DFT results

At the PBEsol level, Ag1 Co1 Ir1 (space group I4mm, tetragonal) (lattice parameters set to CoNiAg values) shows a DOS within ~0.2 eV of E_F of 1.124 states/eV per atom, an average band velocity magnitude at E_F of 2.902 10⁵ m/s, a spin polarization ratio near the Fermi energy of 6.00 % and a highest spin magnetic moment among all atomic sites of 0.983 Bohr magnetons.